Computed values

the RPA on the volume (on r²SCAN's orbitals) run on La2ThH6 in I4/mmm finished: volume by the RPA = 14.25 Å³ per atom
r2SCAN run on GaTcV in I4mm, no. 107 finished: bulk modulus = 195 GPa
r²SCAN+rVV10 run on CaLi2SiSe4(101) in I-42m, no. 121 (remark: perhaps lowered by a distortion) finished: surface energy = 0.55 J/m2
r2SCAN run on TaMn3 in P3m1 finished: largest atomic moment = 3.74 μB, magnetisation = 0.00 T, size of the spin polarisation at Fermi level = 0.00 %
r²SCAN+DMFT at 600 K with a fixed double counting, paramagnetic run on V5C2 in C2/c finished: paramagnet's gap by DMFT = 0.0 eV, mass enhancement by DMFT = 1.21, electronic heat capacity coefficient γ by DMFT, per formula unit = 7.4 mJ/(mol K²), largest instantaneous local moment along one axis by DMFT = 1.79 μB, paramagnet's largest lasting local moment along one axis by DMFT = 0.11 μB
HSE06 run on SnAu2MgS4 in P2, no. 3 finished: theoretical band gap = 2.18 eV
r²SCAN+U run on VCu3O6 in Cmc2_1, no. 36 finished: volume = 12.5 Å³/atom
HSE06 run on cubic STO in Pm-3m, no. 221 finished: theoretical band gap = 3.34 eV; vs experimental value: band gap = 3.2 eV (298 K)